Simulation summary

Compound & Case & Method & Remark & C_Q (e²qQ/h) of ¹⁷O [MHz] \\
\hline
amorphous InGaZnO4 of low density (5.24 g/cm³) & O atom (bonded to 2 Ga and 1 Zn; 3.84 Å from the defect) at an O vacancy holding one H (charge -1; as H on metal; the missing O was bonded to 2 Ga and 1 Zn; nearest metals Ga at 1.7 Å, Ga at 1.8 Å, Zn at 3.1 Å, Zn at 3.3 Å and In at 3.4 Å) & HSE06 on r2SCAN geometries & such values missed their lab check; a learned potential made the glass; metals trap two of the electrons, and in HSE06 such forms are almost never as stable as charge +1 & 5.31 \\
amorphous In-Ga-Zn-O (In:Ga:Zn = 4:2:3) & O atom (bonded to 2 In, 1 Ga and 1 Zn; 3.98 Å from the defect) at an O vacancy holding one H (charge +1; as H on metal; the missing O was bonded to 2 In and 1 Ga; nearest metals Ga at 1.6 Å, In at 2.1 Å, In at 2.9 Å, In at 3.1 Å and Ga at 3.2 Å) & LAK on r2SCAN geometries & such values missed their lab check; a learned potential made the glass & 1.82 \\